Compound & Case & Theory & Remark & Result \\
\hline
HfO2, polar orthorhombic phase (Pca21) & (111) thin film, +3% biaxial misfit strain, collective polarization reversal with O²⁻ moving across the cation layers, via space group Pbcm & HSE06 on r2SCAN+rVV10 geometries & not checked against measurements & ΔE_sw (switching barrier) 224.2 meV per formula unit \\
orthorhombic Pca2₁ ZrO2 with Si on 6.25% of cation sites, the dopants ordered in consecutive neighbouring cation planes perpendicular to the polar phase's b axis & lowest unconstrained ferroelectric switching pathway identified for 32 f.u., Zr30Si2O64 supercell, zero external stress & r2SCAN & not checked against measurements & ΔE_sw (switching barrier) 50.7 meV per formula unit \\
wurtzite AlN with La on 25% of the cation sites & stress-free, one quasi-random Al36La12N48 cell, uniform polarization reversal through the layered hexagonal structure & HSE06 on r2SCAN+rVV10 geometries & not checked against measurements & ΔE_sw (switching barrier) 315.8 meV per formula unit \\
ZrO2 (polar orthorhombic, No. 29) doped with Gd and Nb on 6.25% and 6.25% of the cation sites respectively & zero stress, one Zr28Gd2Nb2O64 SQS supercell, coherent switching, oxygen moving across the cation planes, Pbcm pathway & r2SCAN & not checked against measurements & ΔE_sw (switching barrier) 132.4 meV per formula unit; ΔE between final and initial polarization states, E_final − E_initial, with dopants kept on their original sites 1.0 meV per formula unit; ½ΔP on switching, c-axis component 68.1 μC/cm2 \\